First-principles data

tetragonal WV4 in I4/m | GGA-PBEsol | atomic volume: 13.5 Å3/atom
tetragonal InCa2O3F in P4/nmm | r²SCAN+rVV10 (remark: doubtful: it includes the strain energy of another functional's geometry) | ΔE_f: -2.82 eV/atom
trigonal ZrCu2P2 in P-3m1 | DFT-LDA (remark: without LO-TO splitting) | highest phonon wavenumber at q = 0 (without LO–TO splitting): 363 cm-1
rhombohedral AuFeSr2O6 in R-3 | GGA-PBEsol (remark: not the ground state) | average DOS within approximately ±0.2 eV of the Fermi level: 0.253 states/eV per atom | electron spin polarization in an energy window around E_F: -22.78 % | largest atomic spin magnetic moment: 2.622 μ_B
monoclinic ZnCu2SiO4 in C2/m | DFT-LDA | computed band gap E_g: 1.38 eV
cubic IrPbKH6 in F-43m | r²SCAN | CBM effective mass: 0.54 m0
tetragonal Zr3La in P4/mmm | vdW-DF-cx | atomic volume: 24.9 Å3/atom
orthorhombic PtPdLa2 in Amm2 | GGA-PBEsol | average DOS within approximately ±0.2 eV of the Fermi level: 0.733 states/eV per atom | ⟨v_F⟩: 5.044 10⁵ m/s | Voigt–Reuss–Hill shear modulus: 21.69 GPa | VRH Young's modulus: 59.93 GPa | polarization-averaged intraband plasma energy: 4.950 eV | bulk resistivity × MFP, directional mean: 11.78 10⁻¹⁶ Ω m²
CaHfGeO5 in C2/c, +3% biaxial strain in the (001) plane, other dimensions held | HSE06+BSE | refractive index n at 589 nm with electron-hole interaction: 1.976
Pb5CdS5Se in P3m1, +2% uniaxial strain along [0001], other dimensions held | HSE | computed direct gap E_g,dir: 1.174 eV | strain energy per atom: 2.312 meV atom⁻¹ | applied uniaxial stress (σ > 0 for tension): 1.203 GPa
ScZrP2 in R-3m | r²SCAN | lowest optical phonon frequency at Γ (imaginary shown as negative): 172.6 cm-1
cubic RuKCs2H6 in Fm-3m | r²SCAN (remark: doubtful: the run may have ended in a false, metastable or unconverged electronic or spin state) | computed band gap E_g: 0.00 eV